Simulation summary

| crystal | space group | system | method | result |
|---|---|---|---|---|
| hexagonal InGaO3 | P63/mmc | Pb substituting for In, 25% Pb | r2SCAN | a-axis length 3.353 Å; cell length c 12.19 Å; average nearest-neighbor distance at the 6-coordinate dopant site 2.314 Å; lattice volume change on a per-atom basis 3.181 % |
| Nb2Ta3C2N3 | P3m1, No. 156 | ruthenium atom occupying a tantalum lattice site (Ru_Ta) (site 1 of 3), 1 out of 12 | r2SCAN | a-axis length 2.974 Å; cell length c 14.34 Å; average nearest-neighbor distance at the 6-coordinate dopant site 2.241 Å; lattice volume change on a per-atom basis -0.700 % |
| Pd5La2Si2 | P4/mmm, No. 123 | - | r2SCAN | a-axis length 4.321 Å; cell length c 8.923 Å |
| Ga3Al2B3P8 | P222 | Sn substituting for Ga (site 2 of 2), 1 in 6 | r2SCAN | a-axis length 5.132 Å; lattice constant b 5.157 Å; cell length c 10.36 Å; average nearest-neighbor distance at the 4-coordinate dopant site 2.489 Å; lattice volume change on a per-atom basis 1.594 % |